{"formula": "Rb2ZnH4", "sg": "I4/mmm", "xc": "PET-MAD-S 1.6 (machine-learned potential)", "elastic stiffness c44 [GPa]": 8.72, "polycrystalline Poisson's ratio ν (Hill average)": 0.216, "longitudinal wave velocity of the polycrystalline aggregate [km/s]": 3.248, "transverse acoustic velocity vT in polycrystalline form [km/s]": 1.956, "elastic-constant Debye temperature TD [K]": 256.1}